When Ni3Ge [P6_3/mmc] is calculated with r²SCAN+rVV10, the density of states N(E) averaged over approximately EF ± 0.4 eV is 0.824 states/eV per atom. We ran DFT-HSE06 on Al3Pt2 [P-3m1] and found that its density of states N(E) averaged over approximately EF ± 0.4 eV is 0.161 states/eV per atom.